Calculated properties

With RPBE//rev-vdW-DF2, we obtain for CH2CCHC(CH2)O_ad → CH2C(O)CHCCH_ad + H_ad on the (010) facet of ScSi terminated by both Sc and Si (axis lengths c < a < b) (remark: not checked against measurements) a reaction energy (each species adsorbed separately) of 0.23 eV.
Calculations on an unsupported w-GaN(10-10) film (P6_3mc, 6 cation layers) (2×1 cell, with 2 HF taken up on each face per 33 Å² cell) with one-shot HSE06 on r²SCAN+rVV10 orbitals and geometries (remark: not checked against measurements; sensitive to the arrangement of H) yield a change in ionisation energy from the bare film (from the bulk band edge, mean of both faces) of 1.92 eV.
Calculations on Ru(CH2CHCCH2) adsorbed on Ru(10-15) with optB88-vdW//rev-vdW-DF2 (remark: the same calculation in rev-vdW-DF2 missed its lab check) yield a formation energy (against Ru(s), CH4(g) and H2(g)) of 3.00 eV.
Calculations on an O atom (bonded to 3 Hf at 2.05 to 2.29 Å; 2.8 Å from the defect's centre; 1.7 Å into the amorphous HfO2 from the interface) at Ti on Hf's site (charge -3; spin moment 1 μB; at the interface) in a stack of a-HfO2-coated a-SiO2 with PBEsol ΔSCF on HSE06 geometries (remark: atoms' shifts narrowly missed their lab check; one small model of the interface; the mean of any spin-split line; includes a wider rearrangement of the stack; atoms move off their sites) yield a core-level O 1s binding-energy shift (relative to the mean line inside the amorphous HfO2 without the defect) of -0.96 eV.
With HSE, we obtain for a native gallium interstitial (Ga_i) in GaP (gallium phosphide) (charge +2, spin 1/2, about Td symmetry) a net spin on all the Ga atoms of 0.62 electrons and a net spin on all the P atoms of 0.38 electrons.
Calculations on the reaction In* + 3 F* + NH3(g) → In vacancy + InF3(NH3)(g) at a top In atom (originally bonded to 3 O and 3 F) on fluorinated bixbyite In2O3(111), with 3.4 F per nm² (1.78 nm² cell) with ωB97M-V//r²SCAN+rVV10 (remark: not checked against measurements) yield an overall reaction energy per atom removed of 5.16 eV.
With optB88-vdW//rev-vdW-DF2, we obtain for WOCl3* → WCl3* + O* on the Si-terminated tetragonal WSi2(112) surface (remark: this method puts whole depositions too far uphill; the surface itself rearranges) a reaction energy (each species adsorbed separately) of -0.92 eV.
Calculations on a Zn atom (bonded to 5 O at 1.88 to 2.47 Å) in InGaZnO4 (amorphous, quench rate = 3 K/ps) (defect-free, quenched sample 3) with r²SCAN with semicore states (remark: such values missed their lab check; a learned potential made the glass) yield a quadrupole coupling C_Q of ⁶⁷Zn of -27.1 MHz.
With transition-state theory on r²SCAN+rVV10, we obtain for the reaction BuSH → C4H9S* + H* (BuSH = butanethiol) on clean molybdenum (110) surface (1.12 nm² cell, gas at 10 Pa) (remark: this method missed its lab check on sticking probabilities; with estimated vibrations) a log10 of the net rate per site in s⁻¹, ignoring competing reactions (150 °C) of 4.4, a log10 of the net rate per site in s⁻¹, ignoring competing reactions (250 °C) of 4.4, a log10 of the net rate per site in s⁻¹, ignoring competing reactions (350 °C) of 4.3 and a log10 of the net rate per site in s⁻¹, ignoring competing reactions (450 °C) of 4.3.
With HSE06-D3(BJ)//r²SCAN+rVV10, we obtain for a full inhibitor layer of pivalic acid (bound by tBuCOOH + OH* → C5H9O2* + H2O) on amorphous HfO2 with 6.7 OH per 100 Å² of surface (1.19 nm² cell, 3.3 molecules per nm²) (remark: r2SCAN+rVV10 missed its lab check on layers' densities and losses; one patch of a glass that a learned potential made) a mean reaction energy per molecule of -0.80 eV and a reaction energy of putting back the most weakly held molecule of -0.70 eV.
With LAK on r²SCAN geometries, we obtain for an O atom (bonded to 1 Ga and 3 Zn; 2.65 Å from the defect) at an O vacancy holding one H (charge +1; as H on metal; the missing O was bonded to 2 Ga and 1 Zn; nearest metals Ga at 1.7 Å, Zn at 2.9 Å, Ga at 3.0 Å, Zn at 3.4 Å and Zn at 3.4 Å) in amorphous Ga-Zn oxide (Ga:Zn = 1:2) (remark: such values missed their lab check; a learned potential made the glass) a quadrupole coupling C_Q of ¹⁷O of 2.22 MHz.
With HSE06 (partly with r²SCAN force constants) + T-matrix and Boltzmann transport, we obtain for Fe on Al's site in wurtzite AlN (P63mc) (neutral, 5 unpaired electrons, 1e20 defects/cm³) (remark: the same calculation in r2SCAN missed its lab check; leaves out scattering by the defect's spin or reorientation) a mean phonon-defect scattering rate (2 THz) of 0.24 ns⁻¹, a mean phonon-defect scattering rate (3 THz) of 1.6 ns⁻¹, a mean phonon-defect scattering rate (4 THz) of 8.3 ns⁻¹, a mean phonon-defect scattering rate (6 THz) of 160 ns⁻¹, a mean phonon-defect scattering rate (8 THz) of 64 ns⁻¹ and a mean phonon-defect scattering rate (12 THz) of 55 ns⁻¹.